Computed values

ordered In0.625Ga0.375P0.5As0.5 in #156, Sn_{In} (site 3 of 5), 1/15 substitution
functional: PBEsol+D3(BJ)
remark: doubtful: it includes the strain energy of another functional's geometry
substitution energy: 0.66 eV

Cs2ScTlI6 in #148, Se_{I}, 1/18 substitution
functional: HSE06
remark: doubtful: it includes the strain energy of another functional's geometry
substitution energy: 1.55 eV

TiPt2S5Se in #156, Sb_{Se}, 1/4 substitution
functional: LDA
remark: doubtful: it includes the strain energy of another functional's geometry
substitution energy: 1.29 eV

ordered Cd0.25Zn0.75Se0.5Te0.5 in #25, Cl_{Se} (next to 4 Zn), 1/8 substitution
functional: r²SCAN+SOC
remark: doubtful: it includes the strain energy of another functional's geometry
substitution energy: 1.24 eV

CsCl-type ruthenium aluminide, Sb_{Ru}, 1/16 substitution
functional: PBEsol
substitution energy: 1.46 eV

ordered Ba0.25Sr0.75TiO3 in #123, K_{Sr} (site 1 of 2), 1/6 substitution
functional: r2SCAN
substitution energy: 4.82 eV

Cs2GeAs2 in #72, S_{As}, 1/12 substitution
functional: HSE06
substitution energy: -0.36 eV

ordered In0.25Al0.75P in #115, Hg_{Al} (site 1 of 2), 1/12 substitution
functional: r²SCAN+SOC
substitution energy: 2.51 eV

Ca3Zn8In3 in C2/m, Cd substituting for In (8-fold site), 1 in 6
functional: r²SCAN+D3(BJ)
substitution energy: 0.18 eV

ordered PbS0.4Te0.6 in #12, Bi_{Te} (site 1 of 2), 1/9 substitution
functional: PET-MAD-S 1.6 (machine-learned potential)
substitution energy: 1.38 eV

AlBN2 in #156, Ge_{B}, 1/9 substitution
functional: r2SCAN
substitution energy: 2.81 eV

SbPbF7 in #2, Sn_{Pb}, 1/4 substitution
functional: HSE06
remark: doubtful: it includes the strain energy of another functional's geometry
substitution energy: 0.52 eV

FeAlGe in #107, As_{Ge}, 1/9 substitution
functional: mBEEF
remark: doubtful: it includes the strain energy of another functional's geometry
substitution energy: 0.41 eV

La6RuIr2Rh in #146, Y_{La} (site 2 of 2), 1/18 substitution
functional: HSE06
substitution energy: -0.04 eV

Ta3Cr8Ga in P3m1, Fe substituting for Cr (site 2 of 4), 1 in 24
functional: WC
remark: doubtful: it includes the strain energy of another functional's geometry
substitution energy: -0.37 eV

Sc4ZrZn in #123, Ag_{Zn}, 1/4 substitution
functional: PBEsol
substitution energy: 0.31 eV

ordered Sn0.5Ge0.25Si0.25 in #24, P_{Sn} (next to 2 Ge and 2 Sn), 1/16 substitution
functional: PET-MAD-S 1.6+D3(BJ) (machine-learned potential)
substitution energy: 0.46 eV

Sc3SbSe2 in #15, S_{Se} (site 1 of 2), 1/12 substitution
functional: r2SCAN
substitution energy: -0.57 eV

LaRhP in #109, Y_{La}, 1/10 substitution
functional: SevenNet-l3i5 (machine-learned potential)
substitution energy: 0.13 eV

V11Ru in C2/m, Hf substituting for V (site 3 of 5), 1 in 22
functional: r2SCAN
remark: doubtful: it includes the strain energy of another functional's geometry
substitution energy: 0.99 eV

ordered W0.5Mo0.5S1.5Se0.5, Sb_{Se} in a sheet, 1/6 substitution
functional: r²SCAN+rVV10+SOC
substitution energy: 2.24 eV

Pd5InSb in P4/mmm, Zn substituting for Pd (12-fold site), 1 in 20
functional: HSE06
remark: doubtful: it includes the strain energy of another functional's geometry
substitution energy: 0.71 eV

Ag4InBi in #216, Cd_{In}, 1/4 substitution
functional: r²SCAN+D3(BJ)
remark: doubtful: it includes the strain energy of another functional's geometry
substitution energy: 0.23 eV

Ba4Mg3 in Cmmm, Al substituting for Mg, 1 in 12
functional: PET-OMAD-S (machine-learned potential)
substitution energy: 0.14 eV